bare Mo(110), surface Mo atom (bonded to 10 Mo, and to O, Cl and Mo of the adsorbate; 0.2 Å above the adsorbate-free surface's top heavy atom) beside reacted MoO2Cl2 (split into ClMo (on Mo), 2 × O (on Mo) and Cl (on Mo)), coverage 0.89 per nm² / PBEsol ΔSCF on r2SCAN+rVV10 geometries (remark: its lab check passed, but had no case like this; other products may be lower) / Mo 3d5/2 core-level binding energy relative to E$_F$ (calibrated against one experimental peak) 227.94 eV / Mo 3d5/2 CLS relative to the substrate component 0.05 eV